When Y2Co3Al intermetallic in R32 is calculated with DFT (r2SCAN), the V/N is 16.8 Å3/atom.